Computed values

1. Mg₂GeSiAs₄ (space group I4̄): GW (G0W0@HSE06) calculated band gap 2.08 eV
2. Ni₂Ru₂GeSi (space group P4mm): MACE-MPA-0 (machine-learned potential) energy of formation -0.32 eV/atom
3. Mn₃FeAl₄ intermetallic (space group P4/mmm), biaxially strained by +1.5% in the (110) plane: PBEsol (remark: without LO-TO splitting) top optical phonon 360 cm-1
4. BaAuIn (space group P-6m2), on the lattice of BaPdIn: SG4 resistivity times mean free path, ρλ (in the basal plane) 16.46 10⁻¹⁶ Ω m², resistivity times mean free path, ρλ (along c) 12.77 10⁻¹⁶ Ω m²